First-principles data

[PBEsol] rock-salt SnSe in Fm-3m, (001) surface, 14.9 Å thick film (remark: doubtful: the gap is so narrow that the bands may be crossed or inverted): calculated band gap Eg = 0.06 eV [measured: bulk SnSe (Pnma): band gap 0.9 eV (approximate)]
[PBEsol] infinite-layer CaCuO2, neutral oxygen-site vacancy, supercell size: 32 atoms: density of states within about 0.4 eV of the Fermi energy = 0.171 states/eV per atom
[EAM (force field)] Fe5Ni in Cmmm (remark: without LO-TO splitting): highest-frequency Γ mode without LO–TO splitting = 402 1/cm
[PBE] Cu6In3Al2GaO12 in P-31m: mixing energy relative to Cu2InGaO4 and Cu2InAlO4 in the P-3m1 structure = -0.375 meV atom⁻¹
[r2SCAN] orthorhombic AgInS2, (010) surface, 16.3 Å thick film: surface formation energy = 0.42 J/m²
[PBEsol] perovskite KNiF3 in Pm-3m, Tl substituting for K, 1 in 6 (remark: doubtful): calculated width of the largest electronic gap close to EF = 1.262 eV, calculated electronic gap between occupied and empty levels = 1.262 eV [measured: undoped KNiF3 (cubic perovskite, Pm-3m): band gap 6.2 eV (approximate value)]
[PBE] NaLiTa2O6 in R3, tungsten on the tantalum site (site 2 of 2), 1 in every 8 substituted (remark: doubtful): net spin magnetization integrated over the cell = 0.333 Bohr magnetons, maximum local spin moment = 0.158 Bohr magnetons
[PET-OMat-S (machine-learned potential)] CdO in Fm-3m, neutral O interstitial, 32-atom cell, Cd-rich: E_f = 3.50 eV